Simulation summary

1. Mg2SiSe4 (Pnma), start: r²SCAN: GW (G₀W₀@r²SCAN) calculated electronic band gap 3.85 eV
2. Au(NO2)(NO3)4 (P21/c): HSE06+D3 heat of formation -0.14 eV per atom
3. hexagonal Ni2S6Ta9 (P-62m, No. 189): r²SCAN+rVV10 magnetic moment per atom 0.00 μB per atom
4. monoclinic Cr3Mn2O12 (P2_1/c, No. 14): r²SCAN+U volume per atom 13.9 Å³ per atom
5. monoclinic Cr2Li2O7 (C2/c, No. 15): DFT (r2SCAN) calculated minimum direct energy gap 2.73 eV
6. Sc2TiPt3 (Immm): DFT (r2SCAN) theoretical density 11.40 g/cc, E_hull (compound itself excluded from the hull) -10 meV/atom, cohesive energy 6.19 eV per atom, DOS at EF 0.46 per eV per atom
7. tetragonal AgAlHg2Se4 (I-4, No. 82): r²SCAN+rVV10 volume per atom 26.6 Å³ per atom
8. Ba3Cu2O5 (Immm): DFT (r2SCAN) shear elastic modulus 47 GPa, modulus of elasticity in tension 120 GPa
9. tetragonal Se4Ta (P4/mcc, No. 124): DFT (PBEsol) shear elastic modulus 37 GPa, modulus of elasticity in tension 90 GPa
10. orthorhombic AsSSc (Pnma, No. 62): r²SCAN+rVV10 volume per atom 18.0 Å³ per atom
11. monoclinic N24OsSi17 (Pm, No. 6), no spin: DFT (r2SCAN) heat of formation -1.11 eV per atom
12. Ca2Pd7ZnP3 (I-4m2), (105) surface: DFT (r2SCAN) surface formation energy 1.24 J/m2
13. tetragonal Ba8O24VZr7 (I4/mmm, No. 139): r²SCAN0 theoretical density 6.29 g/cc, E_hull (compound itself excluded from the hull) 16 meV/atom
14. Ti7W(CO3)16 (P-1): DFT (r2SCAN) theoretical density 2.93 g/cc, E_hull (compound itself excluded from the hull) 73 meV/atom, cohesive energy 6.06 eV per atom
15. NaMg4P3 (P4/mmm): r²SCAN+rVV10 magnetic moment per atom 0.00 μB per atom
16. orthorhombic MgNiTb (Cmcm, No. 63), (010)-oriented surface: RPA, on RPBE's structures CO adsorption energy E_ads calculated within the random-phase approximation (RPA) -1.73 eV